DFT results

compound; space group; system; method; remark; result
Sr2PN; Cm; -; SOGGA; -; density of electronic states g(E) within roughly 0.4 eV on either side of the Fermi level 0.475 states/eV per atom
monoclinic ordered Sr1.5Ca1.5Ag2Zn; C2/m; -; r²SCAN+D3(BJ); -; "density of electronic states g(E) within roughly 0.4 eV on either side of the Fermi level 0.692 states/eV per atom; mixing enthalpy with respect to Cmmm Ca3Ag2Zn and Cmmm Sr3Ag2Zn 18.98 meV atom⁻¹"
tetragonal Sc-Au-Cu-Ag compound Sc4Au6CuAg; I4mm; -; WC; -; density of electronic states g(E) within roughly 0.4 eV on either side of the Fermi level 0.354 states/eV per atom
orthorhombic Pt-Rh-Au compound Pt2Rh3Au4; Fmm2; -; BEEF-vdW; doubtful; density of electronic states g(E) within roughly 0.4 eV on either side of the Fermi level 1.232 states/eV per atom
Sr3CaAg6In2; Pm; -; GAM; -; "density of electronic states g(E) within roughly 0.4 eV on either side of the Fermi level 0.558 states/eV per atom; mixing enthalpy with respect to Cm Sr2Ag3In and Cm Ca2Ag3In 3.154 meV atom⁻¹"
tetragonal MgCuAs (magnesium copper arsenide); P4/nmm; -; DFT (PBEsol); -; density of electronic states g(E) within roughly 0.4 eV on either side of the Fermi level 0.085 states/eV per atom
trigonal CrHfAs2 (chromium hafnium arsenide); P-3m1; -; N12; -; "density of electronic states g(E) within roughly 0.4 eV on either side of the Fermi level 0.559 states/eV per atom; largest single-site spin moment (m_max) 2.255 μB"
tetragonal ordered La3Zn2Al0.5In0.5; I4/mmm; -; r2SCAN meta-GGA; -; density of electronic states g(E) within roughly 0.4 eV on either side of the Fermi level 0.883 states/eV per atom
tetragonal Ru-Rh compound RuRh; P4/mmm; -; r2SCAN meta-GGA; -; "density of electronic states g(E) within roughly 0.4 eV on either side of the Fermi level 1.070 states/eV per atom; polycrystalline shear modulus in the Voigt-Reuss-Hill approximation 192.9 GPa; VRH Young's modulus 479.6 GPa; ω_max(Γ) of the simulation cell 208.3 cm^-1; Hill-averaged Poisson ratio 0.243; longitudinal acoustic velocity (polycrystalline average) 6.770 km s⁻¹"
monoclinic Y2CoRh2Ge (yttrium cobalt rhodium germanide); C2/m; -; HSE12; -; "density of electronic states g(E) within roughly 0.4 eV on either side of the Fermi level 0.405 states/eV per atom; ω_max(Γ) of the simulation cell 294.4 cm^-1; mixing enthalpy with respect to R-3m Y2Rh3Ge and R-3m Y2Co3Ge -2.585 meV atom⁻¹"
orthorhombic Ni-Sn-Pb compound NiSn3Pb; C2221; -; rev-vdW-DF2; -; density of electronic states g(E) within roughly 0.4 eV on either side of the Fermi level 0.512 states/eV per atom
tetragonal Yb-Lu-Co compound Yb3LuCo8; P-4m2; -; HISS; -; "density of electronic states g(E) within roughly 0.4 eV on either side of the Fermi level 0.342 states/eV per atom; degree of spin polarisation around EF -45.80 %; largest single-site spin moment (m_max) 1.778 μB"
hexagonal ordered SrAg3Al0.5Ga1.5; P-6m2; -; vdW-DF-cx; doubtful; density of electronic states g(E) within roughly 0.4 eV on either side of the Fermi level 0.427 states/eV per atom
PtCu5; P2/m; -; N12; -; density of electronic states g(E) within roughly 0.4 eV on either side of the Fermi level 0.295 states/eV per atom
hexagonal Ta-Au compound TaAu2; P6/mmm; -; DFT (PBEsol); -; "density of electronic states g(E) within roughly 0.4 eV on either side of the Fermi level 0.331 states/eV per atom; ω_max(Γ) of the simulation cell 183.9 cm^-1"
monoclinic ordered Hf0.25Zr0.75S0.5SeTe0.5; Cm; -; DFT-LDA; -; density of electronic states g(E) within roughly 0.4 eV on either side of the Fermi level 0.180 states/eV per atom
BaSrIn2N2; Imma; -; HSE06 hybrid DFT; -; density of electronic states g(E) within roughly 0.4 eV on either side of the Fermi level 0.156 states/eV per atom
In2Ge2Ga2Te5Se; Amm2; -; WC; -; density of electronic states g(E) within roughly 0.4 eV on either side of the Fermi level 0.367 states/eV per atom
orthorhombic Zr-Ta-Ru-Al compound Zr2TaRu6Al3; Cmmm; keeping the Zr2TaRu6In3 lattice; r2SCAN meta-GGA; -; density of electronic states g(E) within roughly 0.4 eV on either side of the Fermi level 0.472 states/eV per atom
rhombohedral HfZrTiTe6 (hafnium zirconium titanium telluride); R3; -; r²SCAN+rVV10; -; density of electronic states g(E) within roughly 0.4 eV on either side of the Fermi level 0.382 states/eV per atom
monoclinic V-Au compound VAu5; P2/m; -; HSE06 hybrid DFT; -; "density of electronic states g(E) within roughly 0.4 eV on either side of the Fermi level 0.280 states/eV per atom; largest single-site spin moment (m_max) 2.675 μB"
monoclinic Ba3Pt3Al2ZnIn3; Cm; -; DFT (PBEsol); -; "density of electronic states g(E) within roughly 0.4 eV on either side of the Fermi level 0.584 states/eV per atom; ω_max(Γ) of the simulation cell 309.7 cm^-1; mixing enthalpy with respect to R3m BaPtZnIn and R3m BaPtAlIn -3.754 meV atom⁻¹"
orthorhombic Ba-Mg-Ga compound BaMgGa3; F222; -; OFR2; -; density of electronic states g(E) within roughly 0.4 eV on either side of the Fermi level 0.347 states/eV per atom
monoclinic CoTe5 (cobalt telluride); P2/m; -; PBEsol+SOC; -; density of electronic states g(E) within roughly 0.4 eV on either side of the Fermi level 0.639 states/eV per atom
monoclinic Ga3N2Sb; Cm; -; HSE06 hybrid DFT; -; density of electronic states g(E) within roughly 0.4 eV on either side of the Fermi level 0.143 states/eV per atom
NbAl5; R-3c; -; AM05; -; density of electronic states g(E) within roughly 0.4 eV on either side of the Fermi level 0.328 states/eV per atom
BaCaCu4In2; Pmm2; -; HSE06 hybrid DFT; -; density of electronic states g(E) within roughly 0.4 eV on either side of the Fermi level 0.417 states/eV per atom
hexagonal BaPtAs (barium platinum arsenide); P-6m2; -; r²SCAN+D3(BJ); -; density of electronic states g(E) within roughly 0.4 eV on either side of the Fermi level 0.630 states/eV per atom
tetragonal V-Ir-In compound V2Ir3In; P4/mmm; -; r2SCAN meta-GGA; -; "density of electronic states g(E) within roughly 0.4 eV on either side of the Fermi level 0.850 states/eV per atom; ω_max(Γ) of the simulation cell 309.7 cm^-1"
Pt (platinum); -; -; MS-B86bl; -; density of electronic states g(E) within roughly 0.4 eV on either side of the Fermi level 1.470 states/eV per atom
tetragonal V3Ta2TiC6 (vanadium tantalum titanium carbide); P4mm; -; vdW-DF2; -; density of electronic states g(E) within roughly 0.4 eV on either side of the Fermi level 0.502 states/eV per atom
orthorhombic V2TiO5 (vanadium titanium oxide); Cmcm; keeping the Al2TiO5 lattice; DFT (PBEsol); -; "density of electronic states g(E) within roughly 0.4 eV on either side of the Fermi level 0.650 states/eV per atom; degree of spin polarisation around EF 75.01 %; largest single-site spin moment (m_max) 1.352 μB"